DFT results

URhIn (space group P-62m) by DFT-LDA => DOS within ~0.2 eV of E_F 2.204 states/eV per atom, spin polarization around the Fermi energy 61.10 %, maximum site-projected spin moment 1.596 Bohr magnetons
Pd2Cu7 (space group #162), (11-20) surface, 4.5 Å film by HISS (remark: doubtful) => DOS within ~0.2 eV of E_F 0.159 states/eV per atom